DFT results

MEAM (force field) predicts that the MnFe2CoNi2 (110) surface (P4mm, No. 99) (5.2-Å-thick slab) has a surface energy of 2.02 J/m^2.
HSEsol predicts that the Pd2Ni (100) surface (I4/mmm, No. 139) (4.1-Å-thick slab) (remark: doubtful: it includes the strain energy of another functional's geometry) has a surface energy of 1.82 J/m^2.